DFT results

1. beta-NaFeO2-type MgN2Si: r2SCAN+rVV10 volume per atom 11 A^3/atom
2. NaCaAlTeO6 (space group P312): r2SCAN+rVV10 volume per atom 12 A^3/atom
3. CdGaLiS2Se8Zn7 (space group #10): r2SCAN+rVV10 volume per atom 23 A^3/atom
4. O20SiV7 (space group #2): r2SCAN+U volume per atom 14 A^3/atom
5. CsInS2 (space group C2/c): HSE06 volume per atom 33 A^3/atom
6. C6CaCuNaSi (space group #156): r²SCAN volume per atom 14 A^3/atom
7. Cs2PtSn3 (space group #189): r2SCAN+rVV10 volume per atom 39 A^3/atom
8. AsBi (space group #155): r2SCAN+D4 volume per atom 31 A^3/atom
9. In4GaTe5 (space group Cm): r2SCAN+rVV10 volume per atom 35 A^3/atom
10. IrZn (space group P-6m2): r²SCAN volume per atom 14 A^3/atom
11. Ca18K2Na4O21 (space group #164): r2SCAN+rVV10 volume per atom 15 A^3/atom
12. Ba8Cu6I2O15 (space group #225): r2SCAN+U volume per atom 17 A^3/atom